DFT results

| Crystal | Space group | System | Method | Remark | Result |
|---|---|---|---|---|---|
| scandium vanadate | Cmcm | Sc self-interstitial (Scᵢ), in the growth environment that most promotes this defect | r2SCAN with HSE06 band edges | further charges may be stable | E_form (EF at midgap) -0.43 eV |
| (C₆H₄O₂)(C₆I₂F₄) | P1̄ | - | r2SCAN+rVV10 shifted to the HSE06 gap | - | α_direct at λ = 589 nm 3.5 per μm |
| La2PtCuGe2 | P-6m2 | - | DFT-r2SCAN | - | Pt-site Vzz 34.5 ×10²¹ V/m²; Pt quadrupolar asymmetry parameter ηQ 0.00 |
| RbTmO₂ | R3̄m | Rb self-interstitial (Rbᵢ) | r2SCAN with HSE06 band edges | 4f levels left out | trap level Et − Ev (+/0) 5.12 eV; donor ionization energy (+/0) 0.04 eV |
| Ca₆HfO₈ | Fm3̄m | Hf-on-Ca antisite defect (HfCa), in the growth environment that most promotes this defect | r2SCAN with HSE06 band edges | - | E_form (EF at midgap) -1.77 eV |
| iron oxychloride | Pmmn | - | r2SCAN+SOC | - | orbital moment per Fe atom (M ∥ a) 0.021 μB; orbital magnetic moment of iron with spins along [0 1 −0.77] 0.020 μB; orbital magnetic moment of chlorine with spins along [0 1 −0.77] 0.004 μB |
| Sr₆MgAu | Amm2 | - | DFT-r2SCAN | - | Mg quadrupolar asymmetry parameter ηQ 0.20; Au-site Vzz 11.8 ×10²¹ V/m²; Au quadrupolar asymmetry parameter ηQ 0.00 |
| HfCuSiAs | P4/nmm | electron transport | r2SCAN+SOC | The undoped crystal's own electrons and holes change the coefficient by 10 μV/K or more up to 10²¹ per cm³ at 300 K, up to 10²¹ at 600 K and up to 10²¹ at 900 K, and the second set's often at heavier doping and lower temperature too. Those values hang on the overlap, and on giving electrons and holes the same relaxation time. r2SCAN can close a real gap | peak relaxation-time-normalized power factor at 300 K 0.74 ×10¹⁰ W/(m K² s) |
| NiAuO₂ | P6₃/mmc | - | r2SCAN+U | - | Au-site Vzz -27.3 ×10²¹ V/m²; Au quadrupolar asymmetry parameter ηQ 0.00 |
| CoAu2Sn6 | P21/c | 197Au Mössbauer spectrum | DFT-r2SCAN | - | quadrupolar splitting for Au 1.06 mm/s; Au-site Vzz 9.06 ×10²¹ V/m² |
| NiVO₃ | P1̄ | - | DFT-r2SCAN | - | lowest spin-wave speed c_min 15 km/s |
| Ba2PtGa3 | Fmmm | - | DFT-r2SCAN | - | daylight transmittance of a 10 nm film 42 % |
| FeNiCu | P4/nmm | - | r2SCAN+SOC | - | MAE per unit volume -1.29 MJ/m³; magnetocrystalline anisotropy (MCA) -0.14 meV per magnetic atom |
| Sc3Cu2Au | P4/mmm | - | DFT-r2SCAN | - | Au-site Vzz -10.4 ×10²¹ V/m²; Au quadrupolar asymmetry parameter ηQ 0.00; absolute value of the nuclear quadrupole coupling constant of gold 138 MHz; highest NQR transition frequency for Au 69.1 MHz |
| V2NiRu | P4/mmm | - | r2SCAN+SOC | - | orbital moment of Ni for c-axis magnetisation 0.020 μB |
| Sr₂ScAlS₅ | Cmc2₁ | electron transport | r2SCAN+SOC | - | thermopower at 300 K for a doping level of 1e+21 cm⁻³ -17 μV/K |